Calculated properties

compound & system & theory & remark & upper temperature limit of the ALD window (scanned from 50 to 400 °C) [°C] \\
\hline
thermal ALD of TiN on N/Ti-terminated TiN(100) from Ti(N(CH3)2)3Cp, then N2H4 & doses: 10 Pa for 2 s then 100 Pa for 10 s, with 5 s purges & a mean-field microkinetic model on rev-vdW-DF2 (worse than guessing on published processes) & this model missed its lab check; the model lacks some of a nitride's states, so a lack of growth may be false; growth from the precursor alone may be false; the model has no sink for the precursor's carbon, so any that stays limits growth; no sign that the precursor is stable; the precursor may go on decomposing, so the real window may end far lower; the film may be impure & 375 \\
Ru-on-Ru(101̄1) thermal ALD (Ru(η4-C4H6)(PhEt) → O₃ → H₂) & doses: 10 Pa for 2 s then 100 Pa for 10 s then 100 Pa for 10 s, with 5 s purges, PhEt: ethylbenzene & a mean-field microkinetic model on r2SCAN+rVV10//rev-vdW-DF2 (worse than guessing on published processes) & this model missed its lab check; the precursor already loosens a ligand as it lands; the model has no sink for the precursor's carbon, so any that stays limits growth; no sign that the precursor is stable; saturation is unsure, as dense layers rebuild the surface; the window has gaps & 400 \\
thermal ALD of Pt on Pt(111) from Pt(acac)2, then O2, then NH3 & doses: 10 Pa for 2 s then 100 Pa for 10 s then 100 Pa for 10 s, with 5 s purges, acac: acetylacetonate & a mean-field microkinetic model on r2SCAN+rVV10//rev-vdW-DF2 (worse than guessing on published processes) & this model missed its lab check; the model has no sink for the precursor's carbon, so any that stays limits growth; no sign that the precursor is stable & 400 \\